Relaxed structures from a DFT study of the gas-phase protolysis Ga(C2H5)(CH3O)2 + CH3OH → Ga(CH3O)3 + C2H6

They can include metastable forms and fragments. Learned potentials proposed many of the starting structures.

The reactants' complex (5 C, 1 Ga, 15 H and 3 O atoms, singlet), relaxed in ωB97X-D3(BJ):
24
pbc="F F F"
Ga 0.007 0.504 0.165
C -1.438 1.706 -0.372
H -0.99 2.625 -0.787
H -1.984 2.022 0.532
C -2.389 1.064 -1.39
H -2.866 0.159 -0.979
H -3.195 1.751 -1.697
H -1.855 0.756 -2.304
C 2.199 0.168 1.899
H 2.185 -0.458 2.812
H 2.521 -0.47 1.054
H 2.975 0.943 2.046
O 0.941 0.763 1.689
C 1.42 0.083 -2.271
H 0.7 0.782 -2.74
H 2.361 0.641 -2.098
H 1.638 -0.71 -3.009
O 0.925 -0.49 -1.087
C -0.548 -2.046 1.798
H -0.927 -1.395 2.595
H -1.059 -3.02 1.834
H 0.535 -2.178 1.935
O -0.834 -1.397 0.549
H -0.322 -1.805 -0.174
